With harmonic transition-state theory on RPBE//rev-vdW-DF2, we obtain for the step from cyclo[C(CH2)CHCHCHCHCH]* and O* (initial state) to cyclo[C(CH)CHCHCHCHCH]* and OH* (final state) on the Mo(110) facet a log₁₀(k1/s⁻¹), forward step, per site with θ = 1 for each adsorbed reactant, T = 200 °C of -2.9, a log₁₀(k1/s⁻¹), forward step, per site with θ = 1 for each adsorbed reactant, T = 300 °C of -0.2, a log₁₀(k1/s⁻¹), forward step, per site with θ = 1 for each adsorbed reactant, T = 400 °C of 1.7 and a log10 of the reverse rate constant in s⁻¹ at 300 °C, per site at unit coverages of 9.1. Calculations on the dissociation of adsorbed CH3CH2OH into adsorbed CH3CH2O and H on Ru(0001) with harmonic transition-state theory on rev-vdW-DF2 (remark: this method missed its lab check on barriers) yield a log10 of the forward rate constant in s⁻¹ at 200 °C of 7.4, a log10 of the forward rate constant in s⁻¹ at 300 °C of 8.4, a log10 of the forward rate constant in s⁻¹ at 400 °C of 9.0, a log10 of the reverse rate constant in s⁻¹ at 300 °C, per site at unit coverages of 1.5 and a base-10 logarithm of the reactive sticking coefficient at 300 °C of -1.0.